Calculated properties

Within transition-state theory on r2SCAN+rVV10, Mo(CO)6 adsorbed on amorphous SiO2 with 4.1 OH per nm² (1.45 nm² cell) (remark: not checked against measurements; one patch of a glass that a learned potential made; the slab has a lower form) is found to have an Arrhenius E_des for intact molecular desorption at 250 °C of 0.64 eV, a log10 of the prefactor of molecular desorption in s⁻¹ at 250 °C of 17.6, a log10 of the rate constant for non-dissociative desorption in s⁻¹ at 150 °C of 9.9, a log10 of the rate constant for non-dissociative desorption in s⁻¹ at 250 °C of 11.4, a log10 of the rate constant for non-dissociative desorption in s⁻¹ at 350 °C of 12.3 and a log10 of the rate constant for non-dissociative desorption in s⁻¹ at 450 °C of 13.0.

Within transition-state theory on optB88-vdW//r2SCAN+rVV10, acetic acid adsorbed on β-Si3N4(0001) with mixed OH/NH termination (6.0 and 6.0 groups per nm², respectively) (supercell area of 1.50 nm²) (remark: not checked against measurements; the slab has a lower form) is found to have an Arrhenius E_des for intact molecular desorption at 250 °C of 0.73 eV, a log10 of the rate constant for non-dissociative desorption in s⁻¹ at 150 °C of 8.0, a log10 of the rate constant for non-dissociative desorption in s⁻¹ at 250 °C of 9.6, a log10 of the rate constant for non-dissociative desorption in s⁻¹ at 350 °C of 10.8 and a log10 of the rate constant for non-dissociative desorption in s⁻¹ at 450 °C of 11.5.